First-principles data

Q: What does r2SCAN+rVV10 give for neutral polonium on the copper site in CuRa₂PoO₆ [Fm3̄m, no. 225] (40-atom supercell)?
A: The electronic density of states near the Fermi level (within about 0.4 eV) is 0.157 states/eV per atom.